{"compound": "AlSbO4", "space_group": "Cmmm", "system": "temperature: 300, grain: 20", "method": "r2SCAN meta-GGA", "r2SCAN BTE lattice thermal conductivity along c at 300 K [W/(m K)]": 58.71}
{"compound": "Ag2MgGeTe4", "space_group": "I-4", "method": "r2SCAN's bands fitted to HSE06's (with spin-orbit coupling)", "bandgap of the input band structure (HSE06 with SOC) [eV]": 0.96}
{"compound": "Mg3B4O", "space_group": "P-3m1", "system": "spin-orbit: if heavy", "method": "r2SCAN with the coupling to phonons", "Sommerfeld coefficient γ (r2SCAN, SOC-corrected where applicable) [mJ/(mol K²)]": 4.87}
{"compound": "beta-Al2TiO5", "space_group": "Cmcm", "method": "r2SCAN meta-GGA", "remark": "the crystal is unstable", "negative of the reaction energy with ice [eV per molecule]": 0.49}
{"compound": "K2BiNi3O8", "space_group": "P21/c", "method": "r2SCAN+U", "elastic shear modulus [GPa]": 31, "E-modulus [GPa]": 82}
{"compound": "Ba5Bi6O18 (barium bismuth oxide)", "space_group": "P1", "method": "r2SCAN, for the best-conducting or the mean polarisation", "photon energy at which the imaginary part of the interband dielectric function reaches 1 (highest-conductivity polarization or polarization average) [eV]": 0.91, "lowest plasmon energy ħω_p (highest-conductivity or averaged polarization) [eV]": 1.19}
{"compound": "Er7Ga2Si6 (erbium gallium silicide)", "space_group": "Immm", "method": "r2SCAN+rVV10", "D_calc [g/cc]": 7.95, "decomposition energy (negative if stable) [meV per atom]": 16, "density of states at the Fermi level [per eV per atom]": 0.47}
{"compound": "Ba2CuTeO6", "space_group": "P-1", "method": "r2SCAN+U", "E_f [eV/atom]": -2.10}
{"compound": "Hg2GeTe4", "space_group": "I-4", "system": "temperature: 600, bands: hse06, carriers: holes, doping: 19", "method": "AMSET without the carriers' screening of phonons (r2SCAN's bands fitted to HSE06's, with spin-orbit coupling)", "AMSET thermopower at 600 K for 10¹⁹ cm⁻³ hole doping [μV K⁻¹]": 302, "p-type PF_max (AMSET, 600 K) [μW/(cm K²)]": 13.7, "p-type PF_max (AMSET, best axis, 600 K) [μW/(cm K²)]": 14.4, "AMSET peak σS² along the most favorable axis divided by σS² along the least favorable axis at equal p-type doping and 600 K": 1.1, "peak p-type ZT at 600 K with an assumed lattice thermal conductivity": 0.49}
{"compound": "CaBeTi2O6 (calcium beryllium titanium oxide)", "space_group": "Pmc21", "method": "MPB, on r2SCAN with the gap of HSE06", "short-wavelength limit of anomalous group-velocity dispersion in a waveguide [nm]": 643}
{"compound": "LaAsO4", "space_group": "P6222", "method": "r2SCAN0", "static dielectric constant": 8.7}
{"compound": "Ba2TaO4 (barium tantalum oxide)", "space_group": "Pnma", "method": "r2SCAN meta-GGA", "D_calc [g/cc]": 6.37, "atomization energy per atom [eV/atom]": 6.27, "density of states at the Fermi level [per eV per atom]": 0.03}
{"compound": "ReB2S4", "space_group": "P-1", "system": "(010) surface", "method": "r2SCAN+rVV10", "surface formation energy [J m-2]": 0.54}
{"compound": "Li2Ni19Si6O32", "space_group": "R3m", "method": "r2SCAN meta-GGA", "atomic volume [Å³/atom]": 9.2}
{"compound": "CdTe2 (cadmium telluride)", "space_group": "Pa-3", "system": "(110) facet", "method": "r2SCAN+rVV10", "surface formation energy [J m-2]": 0.47}
{"compound": "Ta2O3Br3", "space_group": "Pmmm", "method": "HSE06 hybrid DFT", "computed bandgap [eV]": 1.67}